{"formula": "the reaction CHCHCHCHC* → CHCHC* + C2H2* on Si/Ti-terminated C54-TiSi2(131) (axes a < b < c)", "xc": "harmonic transition-state theory on rev-vdW-DF2", "remark": "this method missed its lab check on barriers; the barrier may be too low, as DFT didn't follow the whole path", "log10 of the forward rate constant in s⁻¹ (200 °C)": 0.8, "log10 of the forward rate constant in s⁻¹ (300 °C)": 3.0, "log10 of the forward rate constant in s⁻¹ (400 °C)": 4.5, "log10 of the backward rate constant in s⁻¹ (300 °C, per site at unit coverages)": 1.8}
{"formula": "the reaction Ni(acac)* + H* → Ni* + Hacac* on Al-terminated NiAl(100)", "case": "Hacac: acetylacetone (enol), acac: acetylacetonate", "xc": "harmonic transition-state theory on optB88-vdW//rev-vdW-DF2", "remark": "the same calculation in rev-vdW-DF2 missed its lab check on barriers; the saddle is only one stage's, and another may be higher; DFT didn't follow the whole path; an earlier saddle may be higher", "log10 of the forward rate constant in s⁻¹ (200 °C, per site at unit coverages)": -7.3, "log10 of the forward rate constant in s⁻¹ (300 °C, per site at unit coverages)": -3.8, "log10 of the forward rate constant in s⁻¹ (400 °C, per site at unit coverages)": -1.4, "log10 of the backward rate constant in s⁻¹ (300 °C, per site at unit coverages)": 2.1}
{"formula": "reaction SiHCl3* → SiHCl2* + Cl* on Si-terminated PtSi(011) (axes b < a < c) precovered with 3.8 CH3 per nm²", "case": "in-plane cell area 1.58 nm²", "xc": "harmonic transition-state theory on RPBE//rev-vdW-DF2", "remark": "the saddle is mainly another motion than the bond's breaking; the reactant is unbound in this method, so this means little", "log10 of the forward rate constant in s⁻¹ (200 °C)": 3.9, "log10 of the forward rate constant in s⁻¹ (300 °C)": 5.3, "log10 of the forward rate constant in s⁻¹ (400 °C)": 6.3}
{"formula": "decomposition CHCHC* → CHC* + CH* on θ-CuAl2(101) with Al/Cu termination", "xc": "harmonic transition-state theory on rev-vdW-DF2", "remark": "this method missed its lab check on barriers", "log10 of the forward rate constant in s⁻¹ (200 °C)": -2.2, "log10 of the forward rate constant in s⁻¹ (300 °C)": 0.5, "log10 of the forward rate constant in s⁻¹ (400 °C)": 2.4, "log10 of the backward rate constant in s⁻¹ (300 °C, per site at unit coverages)": 8.2}
{"formula": "dissociation of adsorbed CH2CHCH into adsorbed CHCHCH and H on Rh(100)", "xc": "harmonic transition-state theory on optB88-vdW//rev-vdW-DF2", "remark": "the same calculation in rev-vdW-DF2 missed its lab check on barriers", "log10 of the forward rate constant in s⁻¹ (200 °C)": 10.8, "log10 of the forward rate constant in s⁻¹ (300 °C)": 11.2, "log10 of the forward rate constant in s⁻¹ (400 °C)": 11.5, "log10 of the backward rate constant in s⁻¹ (300 °C, per site at unit coverages)": 8.2}
{"formula": "decomposition CCHCHCC* → CHCHC* + C2* on CuAl(001) in its η2 phase (Al/Cu-terminated, axes b < c < a)", "xc": "harmonic transition-state theory on rev-vdW-DF2", "remark": "this method missed its lab check on barriers", "log10 of the forward rate constant in s⁻¹ (200 °C)": -4.7, "log10 of the forward rate constant in s⁻¹ (300 °C)": -1.7, "log10 of the forward rate constant in s⁻¹ (400 °C)": 0.4, "log10 of the backward rate constant in s⁻¹ (300 °C, per site at unit coverages)": 8.4}
{"formula": "surface dissociation step Ti(CH3)Cl2* + * → Ti(CH3)Cl* + Cl* on N/Ti-terminated TiN(100)", "xc": "harmonic transition-state theory on rev-vdW-DF2", "remark": "this method missed its lab check on barriers", "log10 of the forward rate constant in s⁻¹ (200 °C)": 2.0, "log10 of the forward rate constant in s⁻¹ (300 °C)": 3.8, "log10 of the forward rate constant in s⁻¹ (400 °C)": 5.0, "log10 of the backward rate constant in s⁻¹ (300 °C, per site at unit coverages)": 9.6}
{"formula": "O2* → 2O* step on Ru(10-15) precovered with 2,3-dimethylbutadiene (dmbd) at 1.2 per nm²", "case": "1.69 nm² cell, dmbd: 2,3-dimethylbutadiene", "xc": "harmonic transition-state theory on RPBE//rev-vdW-DF2", "remark": "an adsorbed state may be short-lived; it may split as it lands", "log10 of the forward rate constant in s⁻¹ (200 °C)": 13.0, "log10 of the forward rate constant in s⁻¹ (300 °C)": 13.0, "log10 of the forward rate constant in s⁻¹ (400 °C)": 13.0}
{"formula": "step in which adsorbed Si3H8 and adsorbed F react to give adsorbed SiH3SiH2SiH2 and adsorbed HF on Si/Ti-terminated Ti5Si3(0001)", "xc": "harmonic transition-state theory on r²SCAN+rVV10//rev-vdW-DF2", "remark": "the same calculation in rev-vdW-DF2 missed its lab check on barriers; run without spin, with rev-vdW-DF2's change with spin added; the program warned about an electronic state; a much lower path may exist; only an estimate, as no saddle converged", "log10 of the forward rate constant in s⁻¹ (200 °C, per site at unit coverages)": -13.1, "log10 of the forward rate constant in s⁻¹ (300 °C, per site at unit coverages)": -8.5, "log10 of the forward rate constant in s⁻¹ (400 °C, per site at unit coverages)": -5.3}
{"formula": "reaction NiCp(NO)* → Ni(Cp)* + NO* on Si-terminated NiSi2(111) precovered with 7.8 Cl per nm²", "case": "in-plane cell area 1.15 nm²", "xc": "harmonic transition-state theory on optB88-vdW//rev-vdW-DF2", "remark": "the same calculation in rev-vdW-DF2 missed its lab check on clean surfaces' barriers; an adsorbed state may be short-lived; the surface itself rearranges; the layer rearranges into a higher form than its reference, and a lower one may exist; only an estimate, as no saddle converged; may be too fast, as any rise to the separated fragments isn't counted", "log10 of the forward rate constant in s⁻¹ (200 °C)": 1.6, "log10 of the forward rate constant in s⁻¹ (300 °C)": 3.1, "log10 of the forward rate constant in s⁻¹ (400 °C)": 4.1}
{"formula": "the reaction Ru(chd)(CO)3* → Ru(chd)(CO)2* + CO* on Al/Ru-terminated RuAl(110)", "case": "chd: 1,3-cyclohexadiene", "xc": "harmonic transition-state theory on rev-vdW-DF2", "remark": "this method missed its lab check on barriers; the barrier may be too low, as DFT didn't follow the whole path", "log10 of the forward rate constant in s⁻¹ (200 °C)": 10.5, "log10 of the forward rate constant in s⁻¹ (300 °C)": 11.0, "log10 of the forward rate constant in s⁻¹ (400 °C)": 11.3, "log10 of the backward rate constant in s⁻¹ (300 °C, per site at unit coverages)": 2.9, "log10 of the reaction probability per collision from the gas (300 °C)": 0.0}
{"formula": "MoBr4_ads + H_ads → MoBr3_ads + HBr_ads on mixed Mo/Si-terminated tetragonal MoSi2(110)", "xc": "harmonic transition-state theory on RPBE//rev-vdW-DF2", "remark": "the saddle is only one stage's, and another may be higher; DFT didn't follow the whole path; the saddle is mainly another motion than the bond's breaking", "log10 of the forward rate constant in s⁻¹ (200 °C, per site at unit coverages)": -6.6, "log10 of the forward rate constant in s⁻¹ (300 °C, per site at unit coverages)": -3.2, "log10 of the forward rate constant in s⁻¹ (400 °C, per site at unit coverages)": -0.7, "log10 of the backward rate constant in s⁻¹ (300 °C, per site at unit coverages)": 8.3}